First-principles data

RPBE on r2SCAN geometries gives Be diffusion by exchange with a vacancy in NiAl [Pm3̄m, cubic] (occupying the Ni lattice site, associated with a missing Ni atom) (remark: the same calculation in r2SCAN missed its lab check; an upper bound) an Ea for diffusion at constant cv of 2.17 eV.